First-principles data

compound; system; method; remark; thermodynamic transition level ε(+1/-1) relative to the valence band maximum of amorphous Al2SiO5 [eV]; conduction band minimum of amorphous Al2SiO5 minus the (+1/-1) charge transition level [eV]
nitrogen vacancy near the interface of (0001)-oriented GaN with Al2SiO5; 6.1 Å into the GaN from interface 2 (N-face (000-1) GaN against Al2SiO5), site bonded to 4 Ga; HSE06; "one site in one model; one charge is only metastable; this method missed its lab check"; 4.25; 1.47